Simulation summary

MACE-MPA-0+D3(BJ) (machine-learned potential) predicts that CaSO₄ (anhydrous calcium sulfate) (space group F4̄3m) ([001] axis strained by +1%, remaining dimensions unchanged) has a lowest optical phonon at the zone centre (negative if imaginary) of -55.69 cm⁻¹.